Computed values

| Compound | Symmetry | Functional | Result |
|---|---|---|---|
| orthorhombic RbTlTe | Pnma | r²SCAN+rVV10 | Rb-site V_zz 2.75 ×10²¹ V/m²; EFG asymmetry (Rb) 0.14; magnitude of the Rb quadrupole coupling constant 8.86 MHz; highest zero-field quadrupole resonance frequency of the Rb nuclei 4.45 MHz; Tl-site V_zz 3.85 ×10²¹ V/m²; EFG asymmetry (Tl) 0.44 |
| monoclinic Ni₂GeS₃ | Cc | r2SCAN | Ge-site V_zz -4.82 ×10²¹ V/m²; EFG asymmetry (Ge) 0.67; magnitude of the Ge quadrupole coupling constant 22.9 MHz; highest zero-field quadrupole resonance frequency of the Ge nuclei 3.67 MHz |
| tetragonal Sc₂Rh₅ZnGe₂ | P4/mbm | r2SCAN | Sc-site V_zz -2.11 ×10²¹ V/m²; EFG asymmetry (Sc) 0.31; magnitude of the Sc quadrupole coupling constant 11.2 MHz; highest zero-field quadrupole resonance frequency of the Sc nuclei 2.38 MHz; Zn-site V_zz -0.21 ×10²¹ V/m²; EFG asymmetry (Zn) 0.00 |
| BaEuZnTe3 | Cmcm | r²SCAN+rVV10 | Ba-site V_zz -4.50 ×10²¹ V/m²; EFG asymmetry (Ba) 0.23; magnitude of the Ba quadrupole coupling constant 25.7 MHz; highest zero-field quadrupole resonance frequency of the Ba nuclei 12.9 MHz; Eu-site V_zz -0.94 ×10²¹ V/m²; EFG asymmetry (Eu) 0.89 |
| cubic PaBe₁₃ | Fm3̄c | r2SCAN | Pa-site V_zz 0.00 ×10²¹ V/m² |
| cubic Cu₆AmO₈Cl | Fm3̄m | r²SCAN+U | Cu-site V_zz -8.08 ×10²¹ V/m²; EFG asymmetry (Cu) 0.04; magnitude of the Cu quadrupole coupling constant 43.0 MHz; highest zero-field quadrupole resonance frequency of the Cu nuclei 21.5 MHz; Cl-site V_zz -0.73 ×10²¹ V/m²; EFG asymmetry (Cl) 0.00 |
| tetragonal Zr₅Si₂Te | I4/mcm | r2SCAN | Si-site V_zz 2.89 ×10²¹ V/m²; EFG asymmetry (Si) 0.34; Te-site V_zz 9.23 ×10²¹ V/m²; EFG asymmetry (Te) 0.00 |
| orthorhombic CaIr₃Si₂ | Imma | r2SCAN | Ca-site V_zz 1.75 ×10²¹ V/m²; EFG asymmetry (Ca) 0.39; magnitude of the Ca quadrupole coupling constant 1.73 MHz; highest zero-field quadrupole resonance frequency of the Ca nuclei 0.365 MHz; Si-site V_zz -3.25 ×10²¹ V/m²; EFG asymmetry (Si) 0.65 |